Q: What does r2SCAN+rVV10 give for the reaction O-TiBr3* + H2O → O-TiBr2(OH)* + HBr (co-reactant's ligand exchange; following O-H* + TiBr4 → O-TiBr3* + HBr; the grafted Ti is bonded to one O of the surface) on α-cristobalite SiO<sub>2</sub>(101) with a single-silanol surface concentration of 4.9 × 10¹⁴ cm⁻² (periodic cell with a 1.63 nm² cross section)?
A: The ΔZPE (adsorbed reactants → transition state) is -0.16 eV, the zero-point vibrational energy (ZPVE) correction to the transition state energy with respect to the isolated reactants is -0.03 eV, the ΔZPE of adsorption prior to reaction is 0.14 eV and the zero-point vibrational energy (ZPVE) correction to the energy of reaction, from separated reactants to separated products is -0.06 eV.